Simulation summary

a rearranged form of hydroxylated hexagonal La2O3(0001), with OH, after adsorbing 5.0 HCl per nm², 1.20 nm² cell
functional: r²SCAN+rVV10
remark: a rebuilt layer, which a real surface needn't reach; from a provisional projection
mean ICOHP per Cl-La bond, added Cl with 2 La neighbors: -2.83 eV
mean Cl-La bond order (ICOBI) for added Cl bonded to 2 La: 0.45

amorphous indium gallium zinc oxide with an atomic ratio of In:Ga:Zn = 5:1:3, O atom (bonded to 1 In, 1 Ga and 2 Zn; 3.48 Å from the defect) at interstitial H (charge +1; as a hydroxyl; nearest metals In at 2.5 Å, In at 2.7 Å, Zn at 2.8 Å, In at 2.9 Å and In at 3.0 Å)
functional: LAK on r²SCAN geometries
remark: such values missed their lab check; a learned potential made the glass; the sign means little, as η is near 1
¹⁷O QCC (C_Q): -2.05 MHz

SiH₂F₂ on a C54 TiSi₂(131) surface terminated by both Si and Ti atoms (indexed with a < b < c)
functional: detailed balance with unit sticking on rev-vdW-DF2
remark: this method missed its lab check on binding energies; some starts fell apart, so it may be short-lived
desorption rate constant at 200 °C, log10(k/s⁻¹): 3.8
desorption rate constant at 300 °C, log10(k/s⁻¹): 6.0
desorption rate constant at 400 °C, log10(k/s⁻¹): 7.5

O-deficient orthorhombic Pca2_1 Hf₀.₅Zr₀.₅O₂ with uncompensated vacancies on 1.56% of the O sites, (111) film with εxx = εyy = +2% in the film plane, one quasirandom Hf₁₆Zr₁₆O₆₃ supercell, monodomain, index 1 for the long axis, index 3 for the polarization direction relative to fluorite
functional: LDA
remark: not checked against measurements
second-order elastic constant C11: 357 GPa
second-order elastic constant C22: 382 GPa
second-order elastic constant C33: 364 GPa
second-order elastic constant C23: 121 GPa
second-order elastic constant C13: 106 GPa
second-order elastic constant C12: 136 GPa

SiHF adsorbed on Si-terminated CoSi2(111)
functional: rev-vdW-DF2
remark: this method missed its lab check
reaction energy to form it from the gases HF, SiH₄ and H₂: -1.96 eV

wurtzite Al0.67Sc0.33N with Ga on 16.7% of the cation sites, (0001) film at +2% biaxial strain, one quasi-random Al24Sc16Ga8N48 cell
functional: r2SCAN
remark: the same calculation in r2SCAN+rVV10 missed its lab check
ε∞,⊥: 5.20
εzz^∞ (z ∥ c): 5.46

hydrogen-passivated (2×1) reconstruction of the silicon (001) surface, outside the reaction site, reaction CH3* + H* → CH4(g) (recombinative desorption) at neighbouring atoms of two dimers in one row (Si-CH3 and Ge-H), cell cross-section 2.36 nm² parallel to the surface
functional: HSE06-D3(BJ)//r²SCAN+rVV10
remark: r2SCAN+rVV10 missed its lab check on barriers; a state with two lone dangling bonds may have a lower, spin-polarized form
forward activation energy: 2.80 eV
reverse barrier from the adsorbed products: 1.11 eV

amorphous MoO₃ slab with a surface OH density of 4.1 per nm², modeling the native oxide on molybdenum, tricarbonyl(trimethylenemethane)ruthenium adsorbed on a full inhibitor layer of acetic acid (bound by AcOH + OH* → C2H3O2* + H2O; 4.1 per nm²), less one molecule per cell,, cell footprint 1.46 nm²
functional: HSE06-D3(BJ)//r²SCAN+rVV10
remark: not checked against measurements; a structure isn't fully relaxed; one patch of a glass that a learned potential made; the reference layer relaxed to a lower form
ΔE_ads for the molecularly adsorbed state (negative = stable): -0.58 eV

cubic diamond (C), substitutional yttrium, dopant-favourable growth limit, (Δμ_Y, Δμ_C) = (-1.45, 0.12) eV with respect to the elements
functional: r²SCAN with HSE06 band edges
remark: not converged with the cell's size; the defect may not keep this charge in a larger cell; an unsure finite-size correction; not checked against measurements
formation energy (charge +3, Fermi level at VBM): 17.41 eV

Si, interstitial tungsten atom, spin magnetic moments of 1 and 0 μB in charge states +1 and 0, respectively
functional: DD-r²SCAN
(+/0) CTL above the VBM: 0.33 eV
(+/0) CTL below the CBM: 0.82 eV
experimental value: Si (Fd-3m): defect level above the valence band 0.4 eV (for W, donor, interstitial W, DLTS), defect level above the valence band 0.4 eV (for W, donor, probably interstitial)

bare TiN(100), surface Ti atom (bonded to 5 N, and to O of the adsorbate; 0.1 Å above the adsorbate-free surface's top heavy atom; one of 2 alike) beside intact adsorbed MoO2Cl2, coverage 0.86 per nm²
functional: r²SCAN ΔSCF on r²SCAN+rVV10 geometries
remark: its lab check passed, but had no case like this; its calibration, in a metal, may not carry over
Ti 2p3/2 XPS peak position on a Fermi-referenced binding-energy scale calibrated with one measured line: 455.17 eV

Fe-doped tetragonal (P42/nmc) ZrO₂ with Fe on 12.5% of cation sites and compensating vacancies on 3.12% of O sites, σ = 0, single SQS configuration, Zr₂₈Fe₄O₆₂
functional: r²SCAN+rVV10
remark: the tetragonal cell is distorted, and is tetragonal only on average
average QTAIM atomic charge of Fe: 1.84 e
average QTAIM atomic charge of Zr: 2.69 e
average QTAIM atomic charge of O: -1.33 e

dissociative ionization of gas-phase BiCl₃ by electron impact to give BiCl₂⁺ + Cl + 2e⁻
functional: B2GP-PLYP-D3(BJ)//ωB97X-D3(BJ)
remark: not checked against measurements
thermochemical threshold at 0 K: 11.36 eV

amorphous indium gallium zinc oxide with an atomic ratio of In:Ga:Zn = 10:1:1, O atom (bonded to 3 In and 1 Zn at 1.91 to 2.22 Å), non-defective cell, melt-quench realization 3
functional: HSE06 on r²SCAN geometries
remark: such values missed their lab check; a learned potential made the glass
¹⁷O QCC (C_Q): 1.90 MHz

N_O defect in amorphous InGaZnO₄, O site, defect-free cell: d(O–Zn) = 1.97 Å, d(O–Ga) = 2.01 Å, d(O–In) = 2.11, 2.54 Å
functional: HISS
remark: a learned potential made the glass; not checked against measurements, and a related check on crystals missed; a single hole may be bound too weakly; one site in one model
(+/0) CTL below the CBM: 1.47 eV
(0/-) CTL below the CBM: 0.93 eV
(+/0) CTL above the VBM: 1.92 eV
(0/-) CTL above the VBM: 2.46 eV

low-cristobalite SiO₂(101) carrying 4.9 single silanol (≡Si–OH) sites per nm², etch step (*O)3SiBr + HCl(g) → (*O)2SiBrCl + *OH (HCl breaking the Si-O back bond), computational cell spanning 1.63 nm² in the surface plane
functional: rev-vdW-DF2//r²SCAN+rVV10
remark: r2SCAN+rVV10 missed its lab check on barriers
forward barrier from the adsorbed state: 1.62 eV
transition-state energy minus the sum of the isolated reactant energies: 1.30 eV
activation energy of the reverse reaction: 0.37 eV